Calculations on Cs<sub>2</sub>CuNiCl<sub>6</sub> in P-3m1 with WC yield a N(E) within ~0.2 eV of E<sub>F</sub> of 0.545 states/eV per atom, a spin polarisation near the Fermi level of -87.41 % and a largest atomic spin magnetic moment of 1.491 μ_B.

With DFT-LDA, we obtain for Sn2SeTe in Pmn21 (on the lattice of Ge2SeTe) a N(E) within ~0.2 eV of E<sub>F</sub> of 0.077 states/eV per atom.

With MS-PBEl, we obtain for Y<sub>4</sub>Sb<sub>3</sub>Bi in Cmmm a N(E) within ~0.2 eV of E<sub>F</sub> of 0.129 states/eV per atom.

Calculations on trigonal AsBiCs3K2Rb in P3m1 with vdW-DF2 yield a N(E) within ~0.2 eV of E<sub>F</sub> of 0.776 states/eV per atom.